DFT results

| formula | space group | method | result |
|---|---|---|---|
| tetragonal ScTiGa₂ | P4/mmm | r2SCAN meta-GGA | CIELAB lightness 76; a* (CIELAB colour) 0.00; CIELAB b* 2; CIELAB chroma C* 2 |
| orthorhombic Ga₂SiF₆ | Pnnm | r2SCAN shifted to the HSE06 gap | photon energy hν at the 1 per micron onset of direct absorption 5.14 eV; calculated absorption edge offset above E_g 0.17 eV; photon energy hν at the 10 per micron onset of direct absorption 5.25 eV; direct contribution to the absorption coefficient at 589 nm 0.00 per μm; maximum theoretical PV efficiency for a 0.5-micrometer-thick absorber (direct absorption only) 0.0 % |
| monoclinic Y₈IrAu₂ | C2/m | r2SCAN meta-GGA | net spin moment 0.00 μ_B/atom |
| Pt2AuIn2 | Immm | r2SCAN meta-GGA | plasma frequency 6.29 eV; rms electron group velocity at E_F 9.22 ×10⁵ m/s; ρλ 12.2 ×10⁻¹⁶ Ω m²; minimum plasma energy ħω_p 6.19 eV; maximum plasma frequency 6.35 eV; electrical resistivity times electron mean free path (ρ·λ) for transport along the best axis 11.0 ×10⁻¹⁶ Ω m² |
| monoclinic W₂SeS₃ | Pm | r2SCAN meta-GGA | electronic band gap at the r2SCAN level without SOC 1.14 eV |
| Ca2Pt4Ga3As | P-4m2 | r2SCAN meta-GGA | Pt–Ga nearest-neighbor distance 2.46 Å; Pt–As nearest-neighbor distance 2.53 Å; Ca–Pt nearest-neighbor distance 3.20 Å |
| Ag2Te4O11 | P-1 | r2SCAN meta-GGA | stiffness matrix element C44 28.1 GPa; stiffness matrix element C55 22.8 GPa; stiffness matrix element C66 66.0 GPa; stiffness matrix element C14 -1.4 GPa; stiffness matrix element C15 -8.0 GPa; stiffness matrix element C16 0.2 GPa |
| Y4Mg3Ni | P4/mmm | r2SCAN meta-GGA | resistivity–mean free path product along the worst axis 17.6 ×10⁻¹⁶ Ω m²; degree of spin polarization of the current -5 % |